Calculations on one impact of a neutral 6.8 eV Xe atom on clean Pt(111) surface (incident axis tilted 30° from the surface normal, two top-layer Pt atoms 1.38 and 1.69 Å off axis, slab T = 0 K) with r2SCAN molecular dynamics (remark: not checked against measurements; one trajectory, not a mean) yield a kinetic energy of the reflected Xe of 2.52 eV, a share of its energy that the reflected Xe keeps of 37.0 %, an exit angle of the reflected Xe (from the normal) of 49 degrees and a scattering angle of the reflected Xe (from its incident direction) of 101 degrees.